Computed values

| Compound | Space group | Theory | Result |
|---|---|---|---|
| Pd7Sn3 | C2/m, #12 | r2SCAN meta-GGA | colour CIELAB (L*) 81; colour CIELAB (a*) 1; colour CIELAB (b*) 6; colour CIELAB (C*) 6 |
| RbAuF2 | P6_3/mmc, #194 | r2SCAN shifted to the HSE06 gap + SOC | onset of direct absorption at 1 per μm 5.44 eV; theoretical onset above band gap 1.15 eV; onset of direct absorption at 10 per μm 5.57 eV; direct absorption at 589 nm 0.00 per μm; efficiency of an ideal solar cell 0.5 μm thick by direct absorption 0.0 % |
| C10H13NO4 | P-1, #2 | r2SCAN+rVV10 | volume 9 Å³ per atom |
| Nb14VGa | P4/mmm, #123 | r2SCAN meta-GGA | quadrupole coupling size (Ga) 1.31 MHz; highest NQR line (Ga) 0.654 MHz |